Simulation summary

- Σ31 (7-32)[11-2] symmetric tilt grain boundary in CsCl-type NiAl: r2SCAN + Landauer transport (remark: this method missed its lab check on pure metals' clean boundaries; a lower structure may exist) resistance-area product 0.534 fΩ m², mean electron reflection probability 35.3 %, specific Landauer conductance (per unit area) 0.6613 ×10¹⁵ S/m²
- Σ97 (940)[001] symmetric tilt grain boundary in fcc Cu: LAK + Landauer transport (remark: the same calculation in r2SCAN missed its lab check) resistance-area product 0.153 fΩ m², mean electron reflection probability 15.0 %, specific Landauer conductance (per unit area) 0.9792 ×10¹⁵ S/m²
- the bcc W(110) / 3.5 Cl atoms per nm² / bcc W(110) junction, listed from the bottom up, close-packed rows parallel: PBEsol + Landauer transport (remark: the same calculation in r2SCAN missed its lab check on sharp joins of pure metals; an idealized interface; a lower structure may exist) resistance-area product 0.814 fΩ m², mean electron reflection probability 42.0 %, specific Landauer conductance (per unit area) 0.5160 ×10¹⁵ S/m²
- Mo (bcc)–HfSi2 (C49) heterojunction with (110)/(001) interface planes, stacking from bottom to top, 12:3 coincidence cell, strain ≤ 2.9%, close-packed rows rotated by 17° from one crystal to the next: PBEsol+SOC + Landauer transport (remark: the same calculation in r2SCAN missed its lab check on sharp joins of pure metals; an idealized interface; may not be converged) resistance-area product 3.16 fΩ m², average probability that an electron coming from the lower Mo is reflected 82.6 %, mean R for electrons entering the interface from the upper HfSi2 50.7 %, specific Landauer conductance (per unit area) 0.2108 ×10¹⁵ S/m²
- the asymmetric 26.5° grain boundary (7 -12 4)/(-13 -6 2) (Σ19) in fcc Rh: LAK + Landauer transport (remark: the same calculation in r2SCAN missed its lab check) resistance-area product 0.401 fΩ m², average reflection probability R for electrons incident from the (7 -12 4) grain 48.2 %, average reflection probability R for electrons incident from the (-13 -6 2) grain 49.0 %, specific Landauer conductance (per unit area) 1.211 ×10¹⁵ S/m²
- MnP-type NiSi(010) / rock-salt TiN(001) junction, stacking from bottom to top, 5:16 coincidence cell, strain ≤ 2.4%, close-packed rows rotated by 3° from one crystal to the next: r2SCAN + Landauer transport (remark: this method missed its lab check on sharp joins of pure metals; an idealized interface; a lower structure may exist) resistance-area product 2.44 fΩ m², avg. electron reflectance as seen from the bottom NiSi side 53.2 %, mean R for electrons entering the interface from the upper TiN 76.4 %, specific Landauer conductance (per unit area) 0.2660 ×10¹⁵ S/m²
- Mo/TaN/Mo via interface, bcc (110) on both sides, with ≈10 Å of melt-quenched TaN, average of 3 small cells, bottom to top, close-packed directions parallel: r2SCAN + Landauer transport (remark: this method missed its lab check on sharp joins of pure metals; a learned potential made the glass) resistance-area product 3.71 fΩ m²
- the asymmetric 35.4° grain boundary (1 -4 1)/(-11 -4 5) (Σ27) in fcc Al: PBEsol + Landauer transport (remark: the same calculation in r2SCAN missed its lab check; a form of nearly equal energy has another resistance) resistance-area product 0.336 fΩ m², average reflection probability R for electrons incident from the (1 -4 1) grain 34.3 %, average reflection probability R for electrons incident from the (-11 -4 5) grain 33.3 %, specific Landauer conductance (per unit area) 1.005 ×10¹⁵ S/m²
- bcc Mo(110) / bcc W(110) junction, listed from the bottom up, strained by up to 0.3%, each crystal's close-packed rows turned from the last one's by 32°: PBEsol+SOC + Landauer transport (remark: the same calculation in r2SCAN missed its lab check; an idealized interface) resistance-area product 1.48 fΩ m², average probability that an electron coming from the lower Mo is reflected 66.9 %, mean reflection coefficient for electrons arriving from the top W layer 48.1 %, specific Landauer conductance (per unit area) 0.3897 ×10¹⁵ S/m²
- the hcp Ru(0001) / P63/mmc Al3Ir(11-20) junction, listed from the bottom up, matched at 17:2 surface cells, strained by up to 2.5%, each crystal's close-packed rows turned from the last one's by 9°: PBEsol+SOC + Landauer transport (remark: the same calculation in r2SCAN missed its lab check on sharp joins of pure metals; an idealized interface) resistance-area product 5.02 fΩ m², average probability that an electron coming from the lower Ru is reflected 91.9 %, mean R for electrons entering the interface from the upper Al3Ir 41.2 %, specific Landauer conductance (per unit area) 0.1326 ×10¹⁵ S/m²
- (50-52) twin boundary in WC-type WC: PBEsol + Landauer transport (remark: the same calculation in r2SCAN missed its lab check on pure metals' clean boundaries) resistance-area product 9.40 fΩ m², mean electron reflection probability 74.1 %, specific Landauer conductance (per unit area) 0.07887 ×10¹⁵ S/m²
- the Σ7 (321)[-111] symmetric tilt grain boundary in bcc Ta: LAK + Landauer transport (remark: the same calculation in r2SCAN missed its lab check) resistance-area product 0.752 fΩ m², mean electron reflection probability 55.3 %, specific Landauer conductance (per unit area) 0.7343 ×10¹⁵ S/m²
- asymmetric 68° grain boundary (6 1 -13)/(-6 5 -7) in D022 Al3Ti: PBEsol + Landauer transport (remark: the same calculation in r2SCAN missed its lab check on pure metals' clean boundaries) resistance-area product 2.39 fΩ m², average reflection probability R for electrons incident from the (6 1 -13) grain 56.3 %, average reflection probability R for electrons incident from the (-6 5 -7) grain 54.3 %, specific Landauer conductance (per unit area) 0.2318 ×10¹⁵ S/m²
- Σ3 (22-1)/(001)[1-10] asymmetric tilt grain boundary in rock-salt TiN: r2SCAN + Landauer transport (remark: this method missed its lab check on pure metals' clean boundaries; may not be converged) resistance-area product 1.57 fΩ m², average reflection probability R for electrons incident from the (22-1) grain 68.0 %, average reflection probability R for electrons incident from the (001) grain 63.0 %, specific Landauer conductance (per unit area) 0.4166 ×10¹⁵ S/m²
- substitutional Al on the Ir site at the 52.2° Σ75 (3 -4 0)/(2 -11 10) asymmetric grain boundary in CsCl-type IrAl, most stable configuration found, antisite areal density 5.95 nm⁻²: r2SCAN + Landauer transport (remark: this method missed its lab check on pure metals' clean boundaries; a lower structure may exist; may not be converged) resistance-area product 15.6 fΩ m², average reflection probability R for electrons incident from the (3 -4 0) grain 82.7 %, average reflection probability R for electrons incident from the (2 -11 10) grain 82.9 %, specific Landauer conductance (per unit area) 0.05313 ×10¹⁵ S/m²
- fcc Ir(111)/TiN(111)/fcc Ir(111) junction with 3 atomic layers of N-terminated rock-salt TiN, films in order from the bottom, supercell of 16/13/16 surface cells, strained ≤ 0.5% to match, close-packed rows of each film at 14° then 14° to those of the film below, no misorientation between the two leads: r2SCAN + Landauer transport (remark: this method missed its lab check on sharp joins of pure metals; an idealized interface) resistance-area product 2.79 fΩ m², mean electron reflection probability 84.0 %, specific Landauer conductance (per unit area) 0.3010 ×10¹⁵ S/m²
- the Σ13 (31-40) twin boundary in WC-type TaN: LAK + Landauer transport (remark: the same calculation in r2SCAN missed its lab check on pure metals' clean boundaries; a lower structure may exist; sensitive to the cell, as the crystal has few channels) resistance-area product 1510 fΩ m², mean electron reflection probability 97.8 %, specific Landauer conductance (per unit area) 0.0006467 ×10¹⁵ S/m²
- W/TaN/W via interface, bcc W(110) on both sides, with 7 atomic planes of Ta-terminated rock-salt TaN(111), layers named in order from the bottom, domain matching 6:5:6 in surface cells, strain within 1.3%, close-packed rows offset in azimuth by 19° then 19° relative to the preceding layer: PBEsol + Landauer transport (remark: the same calculation in r2SCAN missed its lab check on sharp joins of pure metals; an idealized interface) resistance-area product 2.70 fΩ m², mean electron reflection probability 71.0 %, specific Landauer conductance (per unit area) 0.2631 ×10¹⁵ S/m²
- (431) twin boundary in θ-CuAl2: r2SCAN + Landauer transport (remark: this method missed its lab check on pure metals' clean boundaries; may include another fault beside the boundary) resistance-area product 1.31 fΩ m², mean electron reflection probability 54.7 %, specific Landauer conductance (per unit area) 0.4179 ×10¹⁵ S/m²
- fcc Rh(111) / one sheet of 2H-MoS2 / fcc Rh(111) junction, listed from the bottom up, matched at 4:3:4 surface cells, strained by up to 1.3%, each crystal's close-packed rows turned from the last one's by 30° then 30°, the two leads twinned, taking the sheet's zigzag rows: PBEsol + Landauer transport (remark: the same calculation in r2SCAN missed its lab check on sharp joins of pure metals; an idealized interface) resistance-area product 1.76 fΩ m², mean electron reflection probability 79.4 %, specific Landauer conductance (per unit area) 0.4503 ×10¹⁵ S/m²
- (10-15)[1-210] symmetrical tilt boundary in hexagonal close-packed zirconium: r2SCAN + Landauer transport (remark: this method missed its lab check) resistance-area product 2.29 fΩ m², mean electron reflection probability 57.4 %, specific Landauer conductance (per unit area) 0.2512 ×10¹⁵ S/m²
- fcc Cu(111)–fcc Cu(111) contact with a bcc W(110) interlayer 2 monolayers thick, films in order from the bottom, supercell of 9/7/9 surface cells, strained ≤ 1.7% to match, close-packed rows of each film at 7° then 7° to those of the film below, no misorientation between the two leads: r2SCAN + Landauer transport (remark: this method missed its lab check on sharp joins of pure metals; an idealized interface) resistance-area product 0.757 fΩ m², mean electron reflection probability 45.8 %, specific Landauer conductance (per unit area) 0.6044 ×10¹⁵ S/m²
- hcp Ti(0001) / Al-terminated θ-CuAl2(110) junction, bottom-up, matched 3:1 in-plane cells, ≤ 3% lattice strain, aligned close-packed directions: r2SCAN + Landauer transport (remark: this method missed its lab check on sharp joins of pure metals; an idealized interface; may not be converged) resistance-area product 7.98 fΩ m², average probability that an electron coming from the lower Ti is reflected 84.3 %, mean R for electrons entering the interface from the upper CuAl2 88.0 %, specific Landauer conductance (per unit area) 0.1079 ×10¹⁵ S/m²
- Σ83 (735)[11-2] symmetric tilt grain boundary in rock-salt TiC: LAK + Landauer transport (remark: the same calculation in r2SCAN missed its lab check on pure metals' clean boundaries) resistance-area product 16.2 fΩ m², mean electron reflection probability 84.3 %, specific Landauer conductance (per unit area) 0.05198 ×10¹⁵ S/m²